When Nb5Fe (space group P4/mmm, no. 123) is calculated with MEAM (force field), the elastic constant C44 is 31.33 GPa, the Poisson's ratio (Hill average) is 0.401, the longitudinal speed of sound in a polycrystal is 5.105 km/s, the transverse speed of sound in a polycrystal is 2.073 km/s and the elastic Debye temperature is 272.6 K.
When MgTaPt2 (space group P4/mmm, no. 123) is calculated with DFT-LDA, the density of states within about 0.4 eV of the Fermi level is 0.390 states/eV per atom.